First-principles data

| Formula | Space group | System | Method | Remark | Formation energy [eV/atom] | experiment |
|---|---|---|---|---|---|---|
| calcium dicarbide | R-3m | - | DFT-LDA | doubtful: it includes the strain energy of another functional's geometry | 0.16 | CaC2 (C11, I4/mmm): formation enthalpy = -59.8 kJ/mol (298 K) |
| Ta4NBr | P4mm | - | MACE-MPA-0 (machine-learned potential) | - | -0.32 | - |
| V6PN2 | P-31m | P-31m configuration, 33% heteroatomic pairs | DFT (PBE) | - | -0.72 | - |
| TbFe5Al7 | Imm2 | - | DFT (PBE) | - | -0.39 | - |
| Ta4BC | I422 | - | DFT (PBE) | - | -0.34 | - |
| HfGe3O8 | Immm | - | DFT (r2SCAN) | doubtful: it includes the strain energy of another functional's geometry | -2.28 | - |
| Ru3Pt | Imm2 | - | revTPSS | doubtful: it includes the strain energy of another functional's geometry | 0.06 | - |
| Sn2SiGeS4Se4 | C2 | - | SCAN | - | -0.43 | - |
| Pb2Si3C3Sn2 | R3m | - | DFT-LDA | - | 0.46 | - |
| TaZr2NbSi4 | Pmmm | - | DFT (PBEsol) | - | -0.47 | - |
| Ca4Al2Mn2O11 | P4/mmm | - | DFT (PBE) | not the ground state | -2.54 | - |
| MgCuO2 | Pm | - | DFT (PBE) | - | -1.48 | - |
| lanthanum aluminium oxide | I4/mcm | - | DFT (PBEsol) | - | -3.45 | LaAlO3 (perovskite, R-3c): formation enthalpy = -3.7345 eV/atom (298 K) |
| SnCdTe2 | R-3m | - | PET-OMat-S (machine-learned potential) | - | -0.30 | - |
| In2GaAs3 | P3m1 | - | SevenNet-0 (machine-learned potential) | - | -0.25 | - |
| InSbTe3 | R3m | - | TPSS | doubtful: it includes the strain energy of another functional's geometry | -0.18 | - |